Computed values

C14H14N4O2 in P2_1/c, no. 14 | r²SCAN+rVV10 | volume per atom: 8.9 Å³/atom
Bi2 Fe1 O6 Sn1 in P2_1/c, no. 14 | r²SCAN+U | effective hole mass parallel to a: 10 m₀ | hole mass along the b-axis: 18 m₀
sodium tetracyanidoborate in Fd-3m, no. 227 | r²SCAN shifted to the HSE06 gap | refractive index in the long-wavelength limit: 1.45 | ε_∞: 2.11 | refractive index n (λ = 589 nm): 1.47 | V-number: 46 | absorption threshold for vertical transitions at α = 1 μm⁻¹: 8.22 eV | calculated excess of the optical onset over the energy gap: 0.01 eV
Ag2 Cs3 Na1 P2 in Pm, no. 6 | DFT (r2SCAN) | r2SCAN band gap without spin-orbit coupling: 1.16 eV
Ba1 Sn5 Te6 in C2/m, no. 12 | r²SCAN+rVV10 | bulk modulus B_0: 41 GPa
SrCo2Ga in R-3m | DFT (r2SCAN) | ε_1 at 633 nm: -1.8 | absorptive part ε_2 of the complex permittivity for 633 nm light: 13
Co2 Cu1 Y2 in C2/c, no. 15 | DFT (r2SCAN) | Y 4d electron count per atom (filled states): 2.2 | mean energy of the filled yttrium 4d states measured from the Fermi level: -2.11 eV | Co 3d electron count per atom (filled states): 7.9 | mean energy of the filled cobalt 3d states measured from the Fermi level: -1.97 eV | Cu 3d electron count per atom (filled states): 9.7 | mean energy of the filled copper 3d states measured from the Fermi level: -3.26 eV
Co2 Ga1 Ru1 Sc4 in R-3m, no. 166 | DFT (r2SCAN) | Sc 3d electron count per atom (filled states): 1.9 | mean energy of the filled scandium 3d states measured from the Fermi level: -1.79 eV | Co 3d electron count per atom (filled states): 7.8 | mean energy of the filled cobalt 3d states measured from the Fermi level: -1.85 eV | Ru 4d electron count per atom (filled states): 7.6 | mean energy of the filled ruthenium 4d states measured from the Fermi level: -1.98 eV
Ba2 Cu1 O6 W1 in I4/mmm, no. 139 | DFT (r2SCAN) | m_n* parallel to the (001) plane: 2.3 m₀
PuTiF6 in P-1 | r²SCAN+U | volume per atom: 16.1 Å³/atom
La2 Ni3 Si4 Zn1 in P-4m2, no. 115 | DFT (r2SCAN) | Zn quadrupolar coupling constant C_Q (absolute value): 7.19 MHz | frequency of the uppermost Zn NQR line: 2.16 MHz
Ba1 Fe2 O6 Sr1 in P4/mmm, no. 123 | r²SCAN+U | unscreened plasma energy of the conduction electrons: 3.26 eV | energy of the lowest plasmon mode: 4.11 eV | width of the transparent region above the plasmon frequency: 0.00 eV | solar absorptivity of the opaque material: 64 % | visible light transmission (VLT) through a 10 nm film: 56 % | width of the energy range where the principal components of Re ε differ in sign: 0.00 eV
Mg3 Rh2 Zr1 in Amm2, no. 38 | DFT (r2SCAN) | shortest Zr–Rh distance: 2.66 Å | shortest Mg–Rh distance: 2.69 Å
lithiophilite (lithium manganese(II) phosphate) | r²SCAN + SOC | magnetic anisotropy constant K: 0.055 MJ/m³ | MAE: 0.026 meV per magnetic atom
Co3 Ir3 Ru1 in P6_3/m, no. 176 | DFT (r2SCAN) | heat of formation: 0.08 eV atom⁻¹
B1 Fe1 Ta4 in P4/mcc, no. 124 | DFT (r2SCAN) | absolute local spin moment on Fe including SOC: 1.86 μB